Calculations on 3C-SiC (F-43m) with Sb on 3.12% of the Si sites (1.5×10²¹ cm⁻³) (periodic array of neutral dopants, at the undoped r2SCAN lattice, no spin-orbit coupling) with TASK on r2SCAN geometries (remark: the same calculation in HSE06 missed its lab check) yield a calculated carrier-induced bandgap shift at matched electron density (undoped host, uniform neutralising background) of -0.045 eV, an optical mass m_opt with the donors replaced by host atoms and jellium at the same free-electron count of 0.346 mₑ and an unscreened ω_p of the jellium-compensated pristine host at equal electron concentration of 2.45 eV.
Calculations on SiGe (F-43m) with Ga on 3.12% of the Ge sites (7.3×10²⁰ cm⁻³) (ordered alloy, periodic array of neutral dopants, at the undoped r2SCAN lattice, no spin-orbit coupling) with HSE06 on r2SCAN geometries (remark: this method missed its lab check) yield a calculated carrier-induced bandgap shift at matched hole density (undoped host, uniform neutralising background) of -0.006 eV, an optical effective mass of the undoped host with the same number of holes in a jellium background of 0.321 mₑ and an unscreened plasma energy of the undoped host at the same hole concentration with a jellium background of 1.77 eV.
Calculations on P42/mnm SnO2 with [As_Sn] = 1.1×10²¹ cm⁻³ (4.17% of Sn sites) (periodic array of neutral dopants, at the undoped r2SCAN lattice, no spin-orbit coupling) with HSE06 on r2SCAN geometries (remark: this method missed its lab check) yield a calculated carrier-induced bandgap shift at matched electron density (undoped host, uniform neutralising background) of -0.113 eV, an optical bandgap increase of the undoped host with as many excess electrons in a homogeneous neutralizing background of 1.437 eV, an optical mass m_opt with the donors replaced by host atoms and jellium at the same free-electron count of 0.377 mₑ and an unscreened ω_p of the jellium-compensated pristine host at equal electron concentration of 2.05 eV.
Calculations on C2/m β-Ga2O3 with 4.17% Sn-for-Ga substitution (1.6×10²¹ dopants per cm³) (periodic array of neutral dopants, site beside 6 O, at the undoped r2SCAN lattice, site symmetry m, no spin-orbit coupling) with HSE06 on r2SCAN geometries (remark: this method missed its lab check) yield a calculated carrier-induced bandgap shift at matched electron density (undoped host, uniform neutralising background) of -0.168 eV, an optical bandgap increase of the undoped host with as many excess electrons in a homogeneous neutralizing background of 1.290 eV, an optical mass m_opt with the donors replaced by host atoms and jellium at the same free-electron count of 0.450 mₑ and an unscreened ω_p of the jellium-compensated pristine host at equal electron concentration of 2.20 eV.
Calculations on GaN (space group P6_3mc) doped with 6.1×10²⁰ cm⁻³ of O replacing 1.39% of the N atoms (periodic array of neutral dopants, at the undoped r2SCAN lattice, no spin-orbit coupling) with TASK on r2SCAN geometries (remark: the same calculation in HSE06 missed its lab check) yield a calculated carrier-induced bandgap shift at matched electron density (undoped host, uniform neutralising background) of -0.024 eV, an optical bandgap increase of the undoped host with as many excess electrons in a homogeneous neutralizing background of 1.050 eV, an optical mass m_opt with the donors replaced by host atoms and jellium at the same free-electron count of 0.362 mₑ and an unscreened ω_p of the jellium-compensated pristine host at equal electron concentration of 1.53 eV.
Calculations on As-doped 4H-SiC (P6₃mc, 3.0×10²¹ cm⁻³, 6.25% of Si sites substituted) (periodic array of neutral dopants, site beside 4 C (quasi-cubic), at the undoped r2SCAN lattice, site symmetry 3m, no spin-orbit coupling) with r2SCAN (remark: the same calculation in HSE06 missed its lab check; another form is close in energy, and other methods may prefer it) yield a calculated carrier-induced bandgap shift at matched electron density (undoped host, uniform neutralising background) of -0.027 eV, an optical mass m_opt with the donors replaced by host atoms and jellium at the same free-electron count of 0.508 mₑ and an unscreened ω_p of the jellium-compensated pristine host at equal electron concentration of 2.87 eV.
With r2SCAN, we obtain for Ti-doped In2O3 (Ia-3, 9.5×10²⁰ cm⁻³, 3.12% of In sites substituted) (periodic array of neutral dopants, site beside 6 O, at the undoped r2SCAN lattice, site symmetry 2, no spin-orbit coupling) (remark: the same calculation in HSE06 missed its lab check; another form is close in energy, and other methods may prefer it) a calculated carrier-induced bandgap shift at matched electron density (undoped host, uniform neutralising background) of -0.020 eV, an optical bandgap increase of the undoped host with as many excess electrons in a homogeneous neutralizing background of 1.206 eV, an optical mass m_opt with the donors replaced by host atoms and jellium at the same free-electron count of 0.388 mₑ and an unscreened ω_p of the jellium-compensated pristine host at equal electron concentration of 1.84 eV.
Calculations on Al-doped 4H-SiC (P6₃mc, 3.0×10²¹ cm⁻³, 6.25% of Si sites substituted) (periodic array of neutral dopants, site beside 4 C (hexagonal), at the undoped r2SCAN lattice, site symmetry 3m, no spin-orbit coupling) with r2SCAN (remark: the same calculation in HSE06 missed its lab check; another form is close in energy, and other methods may prefer it) yield a calculated carrier-induced bandgap shift at matched hole density (undoped host, uniform neutralising background) of 0.074 eV, an optical effective mass of the undoped host with the same number of holes in a jellium background of 1.14 mₑ and an unscreened plasma energy of the undoped host at the same hole concentration with a jellium background of 1.91 eV.
Calculations on heavily tellurium-doped 3C-SiC (F-43m, doping concentration 1.8×10²¹ cm⁻³, 3.7% Si-site substitution) (periodic array of neutral dopants, at the undoped r2SCAN lattice, site symmetry -43m, no spin-orbit coupling) with r2SCAN (remark: the same calculation in HSE06 missed its lab check; another form is close in energy, and other methods may prefer it) yield a calculated carrier-induced bandgap shift at matched electron density (undoped host, uniform neutralising background) of -0.033 eV, an optical mass m_opt with the donors replaced by host atoms and jellium at the same free-electron count of 0.422 mₑ and an unscreened ω_p of the jellium-compensated pristine host at equal electron concentration of 3.42 eV.
Calculations on Sb-doped Si3Ge (P-4m2, 1.5×10²¹ cm⁻³, 4.17% of Si sites substituted) (ordered alloy, periodic array of neutral dopants, site beside 2 Si and 2 Ge, at the undoped r2SCAN lattice, site symmetry mm2, no spin-orbit coupling) with TASK on r2SCAN geometries (remark: the same calculation in HSE06 missed its lab check; another form is close in energy, and other methods may prefer it) yield a calculated carrier-induced bandgap shift at matched electron density (undoped host, uniform neutralising background) of -0.044 eV.
With TASK on r2SCAN geometries, we obtain for Si-doped InAs (F-43m, 5.6×10²⁰ cm⁻³, 3.12% of As sites substituted) (periodic array of neutral dopants, at the undoped r2SCAN+rVV10 lattice, no spin-orbit coupling) (remark: the same calculation in HSE06 missed its lab check) a calculated carrier-induced bandgap shift at matched hole density (undoped host, uniform neutralising background) of 0.012 eV, an increase in the absorption threshold energy on adding the same number of holes to the undoped host in jellium of 0.376 eV, an optical effective mass of the undoped host with the same number of holes in a jellium background of 0.462 mₑ and an unscreened plasma energy of the undoped host at the same hole concentration with a jellium background of 1.29 eV.
With TASK on r2SCAN geometries, we obtain for C2/m β-Ga2O3 with 2.78% Br-for-O substitution (1.6×10²¹ dopants per cm³) (periodic array of neutral dopants, site beside 3 Ga (1 of them tetrahedral), at the undoped r2SCAN lattice, no spin-orbit coupling) (remark: the same calculation in HSE06 missed its lab check; forms that distort the whole host were lower) a calculated carrier-induced bandgap shift at matched electron density (undoped host, uniform neutralising background) of -0.056 eV, an optical bandgap increase of the undoped host with as many excess electrons in a homogeneous neutralizing background of 1.247 eV, an optical mass m_opt with the donors replaced by host atoms and jellium at the same free-electron count of 0.490 mₑ and an unscreened ω_p of the jellium-compensated pristine host at equal electron concentration of 2.11 eV.